Computed values

- Y₂Mn₃FeGe₄ [C222]: GGA-PBEsol mean Fe–neighbor distance (4 nearest neighbors) 2.383 angstrom
- Sc4FeCoSi2Ge2 [Cm]: r²SCAN mean Fe–neighbor distance (4 nearest neighbors) 2.316 angstrom, mean Co–neighbor distance (4 nearest neighbors) 2.321 angstrom
- Y2MnFe3Ge4 [C222]: GGA-PBEsol mean Fe–neighbor distance (4 nearest neighbors) 2.340 angstrom
- FeCuTi₄Si₄ [Cm]: r²SCAN mean Fe–neighbor distance (4 nearest neighbors) 2.251 angstrom, mean Cu–neighbor distance (4 nearest neighbors) 2.301 angstrom